Calculated properties

Task: estimate the r2SCAN+rVV10 result for a wurtzite Al0.67Sc0.33N(0001) film sandwiched between Ti-terminated TiN(111) electrodes under short-circuit conditions (8 cation planes thick, ordered alloy with zigzag chains of the rarer cation, rock-salt TiN strained to fit the film, single domain, with Y in place of all the outermost cations at its top interface, polarized away from the top interface, planes counted from the interface that the polarization points away from) (remark: not checked against measurements; the electrode is strained by up to 5.6%).
Answer: g(EF) for cation layer 1 0.34 per eV per cation, g(EF) for cation layer 2 0.078 per eV per cation, g(EF) for cation layer 3 0.014 per eV per cation, g(EF) for cation layer 4 0.0024 per eV per cation, g(EF) for cation layer 5 0.00046 per eV per cation and g(EF) for cation layer 6 0.00087 per eV per cation

Q: What does r2SCAN meta-GGA give for an O atom (bonded to 1 In and 3 Zn; 2.86 Å from the defect) at an O vacancy holding one H (charge -1; as H on metal; the missing O was bonded to 1 Ga and 3 Zn; nearest metals Zn at 1.6 Å, Zn at 1.8 Å, Ga at 1.9 Å, Zn at 2.0 Å and In at 3.4 Å) in InGaZnO4 in the amorphous phase (remark: not checked against measurements; a learned potential made the glass; metals trap two of the electrons, and in HSE06 such forms are almost never as stable as charge +1; without the cell's charged background, about 0.2 eV higher per unit of positive charge; with the core hole its sign may differ)?
A: The O 1s BE shift (initial state only) vs. mean O BE of the defect-free film is 0.16 eV and the initial-state O 1s core-level binding energy shift relative to the same atom in the defect-free structure is 0.08 eV.